Formula	Symmetry	System	Method	Q_Bader(As), q = +3 [e]	Q_Bader(As), q = -1 [e]
wurtzite cadmium sulphide	P6_3mc	substitutional As on the S site (As_{S})	r²SCAN+rVV10	0.36	-0.81